First-principles data

Compound, Symmetry, System, Functional, Remark, Result
SrZn2Sb2, P-3m1, under 4 GPa, WC, doubtful, density of states within about 0.2 eV of the Fermi level 0.045 states/eV per atom
BaSrZr2O6, Imm2, -, SevenNet-l3i5 (machine-learned potential), -, volume 15 Å³ per atom
MoS2, -, two-dimensional crystal, PBE, -, electron affinity 4.3 eV
Mg2ZnAs2, I4/mmm, -, PET-OMat-S (machine-learned potential), -, lowest optical phonon at the zone centre (negative if imaginary) 11.89 cm⁻¹